Formula	Space group	System	Functional	sum of Mg atomic spin populations [electrons]	sum of O atomic spin populations [electrons]	sum of Pt atomic spin populations [electrons]
MgO (magnesia)	Fm-3m	Pt atom occupying a Mg lattice site (Pt(Mg)), charge -1, spin 1/2, about D4h symmetry	r2SCAN on HSE06 geometries	0.00	0.27	0.73